compound, case, method, remark, "common logarithm of the net per-site reaction rate in s⁻¹ at 250 °C, competition from other reactions ignored", "common logarithm of the net per-site reaction rate in s⁻¹ at 400 °C, competition from other reactions ignored", "common logarithm of the net per-site reaction rate in s⁻¹ at 550 °C, competition from other reactions ignored"
amorphous Si3N4 surface with 4.3 NH2 nm⁻² and 4.3 NH nm⁻², "reaction [C2H3O2]* + MoO2Cl2 → Cl* + [C2H3O2]MoO2Cl at a full inhibitor layer of acetic acid (bound by AcOH + NH2* → C2H3O2* + NH3; 4.3 per nm²), surface cell area 1.16 nm², p = 10 Pa", transition-state theory on r2SCAN+rVV10, "not checked against measurements; from a constrained structure, not a true saddle; its edge-sharing tetrahedra may be unusually reactive; one patch of a glass that a learned potential made; the slab has a lower form; with estimated vibrations", -8.8, -6.9, -5.6